{"compound": "cristobalite-type germanium(IV) oxide", "space_group": "P41212, No. 92", "system": "neutral H interstitial (H(i)), 24-site supercell, μ_O at the O-rich limit", "method": "MS1", "remark": "doubtful: the cell isn't fully relaxed", "E_f [eV]": 1.8}
{"compound": "La3Ir", "space_group": "Pnma, No. 62", "method": "DFT-PBEsol", "E_f [eV atom⁻¹]": -0.4}